When a Ga atom (bonded to 4 O at 1.83 to 1.87 Å) in In-Ga-Zn oxide (amorphous, 1:3:2 metal atomic ratio) (no defects, quench #1) is calculated with r2SCAN with semicore states (remark: such values missed their lab check; a learned potential made the glass), the quadrupole coupling C_Q of ⁷¹Ga is 29.1 MHz.
We ran HSE06 on r2SCAN geometries on a Ga atom (bonded to 5 O at 1.86 to 2.10 Å) in In-Ga-Zn oxide (amorphous, 2:1:1 metal atomic ratio) (no defects, quench #2) (remark: such values missed their lab check; a learned potential made the glass) and found that its quadrupole coupling C_Q of ⁷¹Ga is -15.3 MHz.
We ran HSE06 on r2SCAN geometries on a Ga atom (bonded to 5 O; 3.02 Å from the defect) at interstitial H (charge +1; as a hydroxyl; nearest metals In at 2.5 Å, Ga at 2.7 Å, In at 2.7 Å, In at 2.9 Å and Ga at 2.9 Å) in amorphous In-Ga-Zn oxide (In:Ga:Zn = 2:1:2) (remark: such values missed their lab check; a learned potential made the glass) and found that its quadrupole coupling C_Q of ⁷¹Ga is -16.7 MHz.
We ran HSE06 on r2SCAN geometries on a Ga atom (neighbours O at 1.81, 1.84 and 1.92 Å; H at 1.64 Å; nearest metal Zn at 3.05 Å; 1.64 Å from the defect) at an O vacancy holding two H (charge 0; as two H on metals; the missing O was bonded to 1 In, 1 Ga and 2 Zn; nearest metals Ga at 1.9 Å, Zn at 2.2 Å, In at 2.4 Å, Zn at 2.5 Å and Ga at 3.5 Å) in amorphous InGaZnO4 (cooled at 3 K/ps) (remark: such values missed their lab check; a learned potential made the glass) and found that its quadrupole coupling C_Q of ⁷¹Ga is -15.8 MHz and its field-gradient asymmetry η is 0.25.